Computed values

BrCl4Na4Tl (space group R-3m) by GGA-PBEsol → electron band mass 1.05 mₑ
Al2BaO6Ti (space group R-3) by GGA-PBEsol → electron band mass 2.30 mₑ
Br3In (space group C2/m) by r2SCAN+D3(BJ) → electron band mass 0.40 mₑ
Bi2SSb2SeTe4, 2D form by r²SCAN → electron band mass 0.12 mₑ